DFT results

- B_Si–H complex near the SiO₂/Si(001) interface (model 2), 8.0 Å on the silicon side of interface no. 1: HSE06 (remark: one site in one model; one charge is only metastable; this method missed its lab check) (0/-1) charge transition level above the Si VBM 1.35 eV